First-principles data

Within PET-OMAD-S (machine-learned potential), HfZr3Sb2P2 (No. 156) (-1% (10-10) biaxial strain) is found to have a volume of 20.3 Å³/atom.